HSE06 hybrid DFT gives the Ga-La pair (Ga_Hf–La_Hf) in ordered Hf0.5Zr0.5O2 in Pc (polar orthorhombic phase, Hf and Zr in alternate (001) planes, charge -1, spin 1/2, about C1 symmetry, nucleus: O with 2 Hf at 2.07 to 2.12 Å and 1 Zr at 2.15 Å, 2.62 Å from the atom with the most spin) (remark: this charge is never the stable one) a net p spin on the atom (in its PAW sphere) of 0.032 electrons.
HSE06 hybrid DFT predicts that Ni substituting for Al (Ni_Al) in alpha-alumina (charge 0, spin 1/2, about C1 symmetry, nucleus: O with 3 Al at 1.83 to 1.93 Å and 1 Ni at 1.96 Å, 1.96 Å from the atom with the most spin) has a net p spin on the atom (in its PAW sphere) of 0.049 electrons.
HSE06 hybrid DFT gives Cu substituting for Hf (Cu_Hf) in zircon-type hafnium silicate (charge 0, spin 3/2, about Cs symmetry, nucleus: O with 1 Si at 1.63 Å, 1 Cu at 1.98 Å and 1 Hf at 2.27 Å, 1.98 Å from the atom with the most spin) (remark: a lower, rearranged state exists; the ground state is unsure) a net p spin on the atom (in its PAW sphere) of 0.104 electrons.
HSE06 hybrid DFT predicts that the Li-Na pair (Li_Mg–Na_Mg) in magnesium oxide in Fm-3m (charge 0, spin 1, about C2v symmetry, nucleus: O with 5 Mg at 2.07 to 2.13 Å and 1 Li at 2.11 Å, 3.02 Å from the atom with the most spin, mean of 2 alike) (remark: HSE06, which gave the structure, may spread the hole too far) has a net p spin on the atom (in its PAW sphere) of 0.073 electrons.
HSE06 hybrid DFT predicts that the C-Li pair (C_O–Li_i) in monoclinic hafnium oxide (charge 0, spin 1/2, on the O site with 4 Hf at a mean 2.20 Å, about C1 symmetry, nucleus: O with 4 Hf at 2.12 to 2.28 Å, 2.72 Å from the atom with the most spin) has a net p spin on the atom (in its PAW sphere) of 0.018 electrons.
HSE06 hybrid DFT gives the C-Hf pair (C_O–Hf_Zr) in monoclinic zirconia in P2_1/c (charge -1, spin 1/2, on the O site with 4 Zr at a mean 2.21 Å, about C1 symmetry, nucleus: O with 4 Zr at 2.14 to 2.28 Å, 2.69 Å from the atom with the most spin) (remark: this charge is never the stable one) a net p spin on the atom (in its PAW sphere) of 0.018 electrons.
HSE06 hybrid DFT predicts that the Zr-H pair (Zr_Al–H_i) in 2H-aluminum nitride (charge -1, spin 1/2, about Cs symmetry, nucleus: N with 4 Al at 1.83 to 1.92 Å, 3.63 Å from the atom with the most spin) has a net p spin on the atom (in its PAW sphere) of 0.009 electrons.
HSE06 hybrid DFT gives the Mn-vacancy pair (Mn_Ga–V_Ga) in wurtzite gallium nitride in P6_3mc (charge +1, spin 2, about C1 symmetry, nucleus: N with 3 Ga at 1.93 Å, 3.89 Å from the atom with the most spin) (remark: a state with opposed spins is lower; the ground state is unsure) a net p spin on the atom (in its PAW sphere) of 0.531 electrons.
HSE06 hybrid DFT gives Be on In's site in bixbyite In2O3 in Ia-3 (charge +1, spin 1, on the In site with 6 O at a mean 2.19 Å, about C1 symmetry, nucleus: Be with 3 O at 1.59 to 1.66 Å, part of the defect, 2.95 Å from the atom with the most spin) (remark: a lower, rearranged state exists) a net p spin on the atom (in its PAW sphere) of -0.002 electrons.